Computed values

compound  system  functional  remark  result
formation of CH3O* and H* from CH3OH* on the Ir(211) slab with Cp preadsorbed at a surface density of 1.6 nm⁻²  1.82 nm² cell  RPBE//rev-vdW-DF2  -  activation barrier from the adsorbed reactant 0.49 eV; reverse activation barrier from the separately adsorbed products 1.20 eV
the reaction Rh(EtCp)(chd)* → Rh(EtCp)* + chd* on Rh(211) precovered with 7.9 O per nm²  1.78 nm² cell, chd: 1,3-cyclohexadiene  r2SCAN+rVV10//rev-vdW-DF2  the same calculation in rev-vdW-DF2 missed its lab check on clean surfaces' barriers; the layer rearranges into a higher form than its reference, and a lower one may exist; an adsorbate's ring lies on the surface, and has nearly left its metal; the slab's lower magnetic state isn't used  activation barrier from the adsorbed reactant 0.18 eV
CH3CH2OH* → CH3CH2O* + H* step on the (0001) facet of Ru precovered with 0.6 p-cymene per nm²  1.59 nm² cell, cymene: p-cymene  RPBE//rev-vdW-DF2  -  activation barrier from the adsorbed reactant 0.73 eV; reverse activation barrier from the separately adsorbed products 1.19 eV